{"formula": "BiAl₄Sb₃", "sg": "I4̄2m", "xc": "HSE06 with spin-orbit coupling", "calculated band gap [eV]": 1.19}